DFT results

1. NiAgCu2 (I4/mmm), (100) surface, 3.7 Å film: PET-OMat-S (machine-learned potential) γ_surf 1.3 J/m²
2. Mg2C3 (Pnnm), Au substituting for Mg, 1 in 12: PBEsol+D3(BJ) (remark: doubtful) total spin magnetic moment of the cell 0.392 μB, maximum local spin moment 0.056 μB
3. ZnCdMg2O4 (#115), neutral Zn on the Cd site (Zn_Cd), 32-site supercell: HSE06 hybrid DFT calculated maximum bandgap in the neighbourhood of the Fermi energy 3.032 eV, calculated energy separation between the highest filled and lowest empty states 3.032 eV
4. Al3InP2Sb2 (#5): DFT (PBEsol) polycrystalline longitudinal sound velocity 5.172 km s⁻¹, transverse elastic wave velocity in the polycrystal 2.856 km s⁻¹, θD from elastic constants 321.6 K
5. CaLaPdCu (Pm): DFT (PBEsol) incompressibility 56 GPa
6. CoRuSc2 (#225): DFT (PBEsol) electronic DOS in a window of about ±0.2 eV centered on the Fermi energy 0.606 states/eV per atom, ⟨vF⟩ 5.357 10⁵ m/s
7. HgMnK2Cl6 (#2), (1 1 0) slab, film thickness 14.4 Å: HISS (remark: not the ground state; doubtful: the cells may differ in a second way, such as a distortion that only some of them made, so their differences needn't come from the stated change) calculated energy gap 4.7 eV
8. Sn4AuNi2 (#166), Li incorporated on the Au sublattice (Li_Au), 1 out of 4: r2SCAN meta-GGA unit-cell parameter a 4.226 Å, lattice constant c 26.68 Å, average distance from the impurity site to the 8 nearest atoms 2.813 Å, ΔV/V (per-atom volumes) -0.201 %
9. ditantalum pentoxide (#59), Sn incorporated on the Ta sublattice (Sn_Ta), dopant: Sn, 12.5%: r2SCAN+D3(BJ) (remark: doubtful: the moment doesn't fit the electron count, so bands are partly filled on this k-mesh) total spin magnetic moment of the cell 0.750 μB, maximum local spin moment 0.103 μB
10. Pd2HfP2 (#164): HSE06 hybrid DFT electronic DOS in a window of about ±0.2 eV centered on the Fermi energy 0.507 states/eV per atom
11. SnGeTe3, Al incorporated on the Ge sublattice (Al_Ge) in a sheet, 1 out of 6: r2SCAN+SOC WF 5.0 eV
12. GaIr2YSi (#129), (1 0 0) slab, film thickness 10.2 Å: DFT (PBEsol) electronic DOS in a window of about ±0.2 eV centered on the Fermi energy 0.645 states/eV per atom
13. US2O9 (#2), N incorporated on the O sublattice (N_O) (site 1 of 9), 1 out of 18: N12 calculated maximum bandgap in the neighbourhood of the Fermi energy 0.850 eV, calculated energy separation between the highest filled and lowest empty states 0.847 eV
14. WLiNaO4 (#146): r2SCAN meta-GGA ΔEf -2.4 eV/atom
15. Ga4Pd3Y (#123), Si incorporated on the Ga sublattice (Si_Ga), 1 out of 16: DFT (PBEsol) electronic DOS in a window of about ±0.4 eV centered on the Fermi energy 0.461 states/eV per atom
16. Al5AgNi4 (#123): r2SCAN meta-GGA electronic DOS in a window of about ±0.2 eV centered on the Fermi energy 0.357 states/eV per atom
17. InS (Pnnm), Sb substituting for S, 1 in 16: PET-OMAD-S (machine-learned potential) (remark: doubtful: it relaxed to a cell whose proportions differ from the given one's by over 8%) energy of substitution 1.8 eV
18. TiZrSiGe (#6): r2SCAN meta-GGA calculated energy gap 0.0 eV
19. Ga2Cu2ScY (#164), Pb incorporated on the Ga sublattice (Pb_Ga), 1 out of 12: r2SCAN+SOC electronic DOS in a window of about ±0.4 eV centered on the Fermi energy 0.472 states/eV per atom
20. RuMo2Ti2 (#139): r2SCAN+D3(BJ)-ATM electronic DOS in a window of about ±0.4 eV centered on the Fermi energy 0.522 states/eV per atom
21. Al2NP (#160), O incorporated on the N sublattice (O_N), 1 out of 7: r2SCAN+D3(BJ) unit-cell parameter a 3.468 Å, lattice constant c 17.22 Å, average distance from the impurity site to the 4 nearest atoms 2.137 Å, ΔV/V (per-atom volumes) 1.007 %
22. Al3Au2PtTi2Hf (#38): r2SCAN meta-GGA electronic DOS in a window of about ±0.4 eV centered on the Fermi energy 0.451 states/eV per atom
23. PbAg2Br4 (#12), (1 1 0) slab, film thickness 8.5 Å: HSE06 hybrid DFT calculated energy gap 3.9 eV
24. Sn4PdPt (#123), Au incorporated on the Pt sublattice (Au_Pt), 1 out of 4: r2SCAN+D3(BJ) (remark: doubtful: it includes the strain energy of another functional's geometry) energy of substitution 1.2 eV